Computed values

Calculations on Al$_4$Ge$_3$SiSe$_4$ (space group P3m1) with r2SCAN+rVV10 (remark: the crystal is unstable) yield an energy to release solid Se of 1.66 eV per Se atom.
With r2SCAN+rVV10, we obtain for AlGeSe (space group R-3m) (remark: the crystal is unstable) an energy to release solid Se of 1.73 eV per Se atom.
Calculations on ZrSeS (space group P3m1) with r2SCANh yield an energy to release solid Se of 1.24 eV per Se atom and a mass of selenium liberated in step 1 relative to initial sample mass of 9.8 %.
Calculations on MgAl$_2$Se$_4$ (space group Pnma) with r2SCAN meta-GGA (remark: the crystal is unstable) yield an energy to release solid Se of 1.70 eV per Se atom.